{"formula": "Hf3ZrO8", "sg": "I-42m", "case": "+1% biaxial strain in the (001) plane", "xc": "GGA-PBEsol", "remark": "without LO-TO splitting", "highest phonon wavenumber at q = 0 (without LO–TO splitting) [cm^-1]": 682}
{"formula": "CuAgC8P6", "sg": "Cm", "xc": "rev-vdW-DF2", "average volume per atom [Å^3/atom]": 18.9}